Simulation summary

Within r2SCAN+rVV10, an α-In2Se3-type monolayer of Al2SSe2 (S-Al-Se-Al-Se from the bottom) (relaxation started from the polar configuration with the tetrahedral metal site below the octahedral one) (remark: not checked against measurements; another form is lower than the polar one) is found to have an Al-Se bond length (4-coordinated Al) of 2.30 Å, an Al-S bond length (4-coordinated Al) of 2.33 Å, a shortest Al-Se bond distance (Al coordination number 6) of 2.45 Å and a largest Al–Se interatomic distance for Al with 6 neighbours of 2.66 Å.